Calculated properties

hexagonal BaPdO3 (No. 186), (11-20) slab, 11.3 Å thick | HISS | E_vac − E_CBM 2.9 eV
orthorhombic LiFeO3 (No. 52), (100) slab, 9.5 Å thick | HSE06 (remark: not the ground state) | E_vac − E_CBM 6.9 eV
orthorhombic SrCuCo2F8 (No. 65), (010) slab, 3.6 Å thick | HISS | E_vac − E_CBM 5.0 eV
In3Al2N4As (R3m), (11-20) surface, 7.0 Å film | HSEsol | E_vac − E_CBM 4.4 eV